Simulation summary

interstitial O near the interface of amorphous SiO2 on monolayer MoS2, 7.8 Å into the amorphous SiO2 from interface 2, bonded to 1 O + 1 Si at charge 0, bonded to 2 Si at charge -2 by r2SCAN+rVV10 (remark: one site in one model; a metastable level in HSE06; the same calculation in HSE06 missed its lab check) -> transition level above valence band of monolayer MoS2 (0/-1) 0.72 eV, transition level above valence band of monolayer MoS2 (-1/-2) 0.68 eV
O vacancy near the interface between amorphous Al2O3 and monolayer MoS2, Al2O3 on top, layer: amorphous Al2O3, distance from interface 2: 2.8 Å, bonded atoms: 3 Al by TASK (remark: one site in one model; one charge is only metastable; a nearby site is lower; a lower state of another sort isn't counted; includes a wider rearrangement of the stack; a lower structure may be missing; the same calculation in HSE06 missed its lab check) -> transition level above valence band of monolayer MoS2 (+2/+1) 1.86 eV
O vacancy near the interface between amorphous HfO2 and monolayer MoS2, HfO2 on top, layer: amorphous HfO2, distance from interface 2: 6.1 Å, bonded atoms: 3 Hf by HSE06+D3(BJ) (remark: one site in one model; one charge is only metastable; not converged with the cell's size; a lower structure may be missing; this method missed its lab check) -> transition level above valence band of monolayer MoS2 (+2/+1) 3.63 eV, transition level below conduction band of monolayer MoS2 (+2/+1) -1.51 eV, transition level above valence band of amorphous HfO2 (+2/+1) 4.50 eV, transition level below conduction band of amorphous HfO2 (+2/+1) 1.05 eV, transition level above valence band of monolayer MoS2 (+2/0) 3.35 eV, transition level below conduction band of monolayer MoS2 (+2/0) -1.23 eV